| Crystal | Symmetry | Method | Lowest optical phonon at the zone centre (negative if imaginary) [cm⁻¹] |
|---|---|---|---|
| Na2RuZnC6N6 | No. 225 | DFT-PBEsol | -101.4 |